DFT results

Task: estimate the r2SCAN result for a (001) slab of orthorhombic Pd2PtLa2 (space group #71) (4.0 Å thick).
Answer: mean nearest-neighbour (NN) spacing 2.921 Å, geometric slab thickness excluding atomic radii 3.230 Å and minimum distance between any two atoms 2.853 Å

Task: estimate the r2SCAN result for a (100) slab of tetragonal ordered Sc0.75In0.25N (space group #139) (4.5 Å thick).
Answer: mean nearest-neighbour (NN) spacing 2.170 Å, geometric slab thickness excluding atomic radii 2.502 Å and minimum distance between any two atoms 2.121 Å

Task: estimate the PBEsol result for a (110) slab of Au2ScMg (approx. thickness 9 Å, Ag instead of the outermost Au).
Answer: mean nearest-neighbour (NN) spacing 2.806 Å, geometric thickness (center to center of the outermost atoms) 7.048 Å and first-neighbor distance from a substitutional site to the film's host atoms 2.830 Å

Task: estimate the r2SCAN result for a (110) slab of cubic CoRuMgGe (space group #216) (18.8 Å thick).
Answer: mean nearest-neighbour (NN) spacing 2.528 Å, geometric slab thickness excluding atomic radii 17.60 Å and minimum distance between any two atoms 2.436 Å